Computed values

With r2SCAN+rVV10, we obtain for the reaction CH4(g) → CH3* + H* (dissociative adsorption; CH3 goes to the In adatom and H to the N rest atom) at an adatom and the nearest rest atom (bare In and bare N) on clean InN(000$\bar{1}$)-(2×2) with In adatoms (1.30 nm² slab cell) (remark: not checked against measurements) an adsorption energy before reaction (negative if bound) of -0.20 eV and an overall reaction energy, from the separated reactants to the product of -2.28 eV.
Calculations on the aqueous conversion of [Te(H3SiO4)(OH)3(H2O)] (square pyramidal, singlet, ligand bound by 1 O, protonated at O ×3) to [TeO(H3SiO4)(OH)(H2O)2] (square pyramidal, singlet, ligand bound by 1 O, protonated at O ×3) (balanced by liquid water; ligand, in any protonation state: silicate) with ωB97M-V/SMD//B3LYP-D4 with 12 explicit outer waters and a learned potential's vibrations (remark: not checked against measurements; unsure by about 10 kJ/mol) yield a standard Gibbs energy difference (products − reactants) at 25 °C of 1.0 kJ/mol.